Simulation summary

Formula  Space group  Functional  avg. NN distance at the Sb site (6 neighbors) [Å]
monoclinic TaScSb₂Cl₂  P2/m, no. 10  PBE+D3(BJ)  3.041